First-principles data

At the optB88-vdW//r²SCAN+rVV10 level, the reaction SiMe2(nOct)(NMe2) → C12H28NSi* + H* (by C-H scission, with the H going to the surface's N; SiMe2(nOct)(NMe2) = (dimethylamino)dimethyl(octyl)silane) on clean (100)-oriented TiN surface (1.78 nm² supercell) (remark: r2SCAN+rVV10 missed its lab check on barriers; crowded by its periodic images) shows an activation energy from the adsorbed state of 1.27 eV and an apparent activation energy relative to the separated reactants of -0.65 eV. According to HSE06-D3(BJ)//r²SCAN+rVV10, the reaction Cl* + Hf(NEtMe)4 → NEtMe* + HfCl(NEtMe)3 (Hf(NEtMe)4 = tetrakis(ethylmethylamido)hafnium) on HfO2(-111) (monoclinic, chlorinated, terminal Cl 2.3/nm², bridging Cl 6.9/nm²) (1.31 nm² supercell) (remark: r2SCAN+rVV10 missed its lab check on barriers; includes the strain of a crowded layer) has an activation energy from the adsorbed state of 1.64 eV and an apparent activation energy relative to the separated reactants of 0.64 eV. At the rev-vdW-DF2//r²SCAN+rVV10 level, the reaction Ge2H6 → GeH3* + GeH3* on buckled-dimer p(2×2) phase of the clean (100) face of germanium (1.28 nm² supercell) (remark: r2SCAN+rVV10 missed its lab check on barriers; a lower path may exist; an approximate top, which may be no true saddle) shows an activation energy from the adsorbed state of 0.56 eV and an apparent activation energy relative to the separated reactants of 0.06 eV. At the RPBE//r²SCAN+rVV10 level, the reaction Ru(dmpd)2 → Ru(dmpd)* + dmpd* (Ru(dmpd)2 = bis(2,4-dimethylpentadienyl)ruthenium) on clean Cu(111) surface (1.48 nm² supercell) (remark: r2SCAN+rVV10 missed its lab check on barriers; from a constrained structure, not a true saddle) shows an activation energy from the adsorbed state of 2.79 eV and an apparent activation energy relative to the separated reactants of 3.44 eV. According to rev-vdW-DF2//r²SCAN+rVV10, the reaction Ru(EtCp)2 → Ru(EtCp)* + EtCp* (Ru(EtCp)2 = bis(ethylcyclopentadienyl)ruthenium) on F-terminated amorphous Al2O3 (7.2 F nm⁻²) (1.11 nm² supercell) (remark: r2SCAN+rVV10 missed its lab check on barriers; an unconfirmed saddle; crowded by its periodic images; one patch of a glass that a learned potential made; the saddle may be that of another motion; the slab has a lower form) has an activation energy from the adsorbed state of 3.51 eV and an apparent activation energy relative to the separated reactants of 2.37 eV. According to r²SCAN+rVV10, the reaction MoO2Br* + H2 → MoHOBr(OH)* on AlN(0001) with its topmost Al atoms 75% NH2-capped and 25% NH3-capped, following MoO2Br2 chemisorption via N-H* + MoO2Br2 → N-MoO2Br* + HBr (1.00 nm² supercell) (remark: not checked against measurements; the adsorbed and transition states count from slightly different forms of the surface; the polar slab has an unscreened field; the precursor's own reaction is doubtful; the reference surface relaxed to a lower form) has an activation energy from the adsorbed state of 1.53 eV. At the HSE06-D3(BJ)//r²SCAN+rVV10 level, the reaction MoCl5 → MoCl4* + Cl* at a full inhibitor layer of 3-hexyne (bound by hexyne + H* → C6H11*; 2.8 per nm²) on model of the native oxide film on cobalt, wurtzite CoO(0001) with bridging OH at a surface density of 5.7 nm⁻² (1.40 nm² supercell) (remark: not checked against measurements; from a constrained structure, not a true saddle; its electronic state is in doubt; the adsorbed precursor is ionized, so this holds only at about one per cell) shows an activation energy from the adsorbed state of 1.29 eV. According to r²SCAN+rVV10, the reaction RuCpEt(CO)2 → Ru(C5H5)(CO)2* + Et* (RuCpEt(CO)2 = dicarbonyl(cyclopentadienyl)(ethyl)ruthenium) on OH-terminated disordered RuO2 layer on Ru(0001) at 3.8 OH/nm², modelling native ruthenium oxide (1.57 nm² supercell) (remark: this method missed its lab check on barriers; one patch of a glass that a learned potential made) has an activation energy from the adsorbed state of 0.72 eV and an apparent activation energy relative to the separated reactants of -0.41 eV. At the ωB97M-V//r²SCAN+rVV10 level, the reaction Si-H* + HfCl4 → Si-HfCl3* + HCl on 2×1 reconstruction of Si(100) with one NH2 and one H coadsorbed on each dimer and NH2 at the same end of every dimer in a row (1.18 nm² supercell) (remark: r2SCAN+rVV10 missed its lab check on barriers) shows an activation energy from the adsorbed state of 2.73 eV and an apparent activation energy relative to the separated reactants of 0.67 eV. According to rev-vdW-DF2//r²SCAN+rVV10, the reaction Mo(C6H6)2 → C12H11Mo* + H* (by C-H scission, and then H2O leaves to the gas, taking the surface's OH with it) on amorphous MoO3 with 4.1 × 10¹⁴ OH/cm² (model of Mo native oxide) (1.46 nm² supercell) (remark: r2SCAN+rVV10 missed its lab check on barriers; a higher saddle may lie on the way; a lower path may exist; a structure isn't fully relaxed; its electronic state is in doubt; one patch of a glass that a learned potential made; other bonds change too; the path was followed in a higher electronic state) has an activation energy from the adsorbed state of 1.34 eV and an apparent activation energy relative to the separated reactants of -0.71 eV. At the optB88-vdW//r²SCAN+rVV10 level, the reaction C2H3O2* + H2O → AcOH + OH* at a full inhibitor layer of acetic acid (bound by AcOH → C2H3O2* + ½ H2; 7.2 per nm²) on clean Pt(111) surface (1.67 nm² supercell) (remark: r2SCAN+rVV10 missed its lab check on layers' densities and losses; a higher saddle may lie on the way; includes a rearrangement of the surface) shows an activation energy from the adsorbed state of 0.72 eV. According to optB88-vdW//r²SCAN+rVV10, the reaction MeSO3H → O3SMe* + H* (by O-H scission; MeSO3H = methanesulfonic acid) on clean Ru(0001) surface (1.01 nm² supercell) (remark: r2SCAN+rVV10 missed its lab check on barriers; a lower, reacted state exists) has an activation energy from the adsorbed state of 0.10 eV.